We ran PET-MAD-S 1.6 (machine-learned potential) on In5N2As2Sb (Cm, no. 8) and found that its mean atomic volume is 23.3 Å³/atom.
We ran BLYP on Sr4BiBr5 (C2/m, no. 12) and found that its mean atomic volume is 43.5 Å³/atom.
When Ba3HfZr2Sb6 (C2/m, no. 12) is calculated with DFT (r2SCAN), the mean atomic volume is 32.6 Å³/atom.
When RuCo3GeSi3 (R3) (-1% biaxial strain in the (0001) plane) is calculated with DFT (LDA), the mean atomic volume is 11.3 Å³/atom.
When Pb3Sn2HgSe6 (C2/m, no. 12) is calculated with vdW-DF2, the mean atomic volume is 31.6 Å³/atom.
We ran DFT (PBEsol) on Ba2Pd3P3 (Immm) and found that its mean atomic volume is 20.0 Å³/atom.
We ran DFT (r2SCAN) on Rh5NiCu4 (P3m1, no. 156) and found that its mean atomic volume is 12.7 Å³/atom.
When Cu2RhCl6 (R-3) is calculated with r²SCAN+D3(BJ), the mean atomic volume is 20.7 Å³/atom.
When Hf4CrC2Te (P-6m2, no. 187) is calculated with DFT (PBEsol), the mean atomic volume is 16.3 Å³/atom.
We ran DFT (r2SCAN) on In2Ga5P3As4 (R3m, no. 160) (at 3 GPa) and found that its mean atomic volume is 22.4 Å³/atom.
We ran hybrid DFT (HSE06) on CaBi2O6 (P-31m) (+0.5% biaxial strain in the (10-10) plane) and found that its mean atomic volume is 14.8 Å³/atom.
When TaNb2Ni2Al7 (Cm, no. 8) (-1% biaxial strain in the (100) plane) is calculated with DFT (r2SCAN), the mean atomic volume is 14.8 Å³/atom.